Computed values

* NbO₆PbSnZr [Imm2], under uniaxial strain of +3% in the [100] direction: r²SCAN density of states within about 0.2 eV of the Fermi level 0.245 states/eV per atom, energy relative to the unstrained cell 3.930 meV/atom, uniaxial stress, positive in tension 2.953 GPa